Computed values

Calculations on thiophene adsorbed on bare Si(100), with buckled dimers (p(2×2)) (molecular adsorption, coverage 0.85 nm⁻²) with r2SCAN+rVV10 (remark: some Bader basins are ill defined) yield an adsorbate net charge from Bader analysis of -2.41 e. With rev-vdW-DF2, we obtain for CH3C(O)O adsorbed on Ir(111) with an O precoverage of 9.7 nm⁻² (supercell area of 1.03 nm²) (remark: the layer rearranges into a higher form than its reference, and a lower one may exist; the search may have missed a lower arrangement of the layer) a q_ads (Bader) of -0.40 e, an adsorption-induced work function change of -0.83 eV and a wavenumber of the stiffest harmonic adsorbate mode of 3079 cm⁻¹. With rev-vdW-DF2, we obtain for Ti(CH3CH(CH3)O)2(NH3) adsorbed on N/Ti-terminated TiN(100) a q_ads (Bader) of 0.03 e, a ΔΦ upon adsorption (1 adsorbate per 1.34 nm²) of -0.82 eV and a wavenumber of the stiffest harmonic adsorbate mode of 3444 cm⁻¹. Calculations on PhSH adsorbed on hydroxylated monoclinic ZrO2(-111), with 4.5 bridging OH per nm² (molecular adsorption, coverage 0.75 nm⁻²) with r2SCAN+rVV10 (remark: at best metastable, as a reacted form is lower in r2SCAN+rVV10) yield an adsorbate net charge from Bader analysis of 0.05 e and a vacuum-level change caused by the adsorbate of -0.28 eV.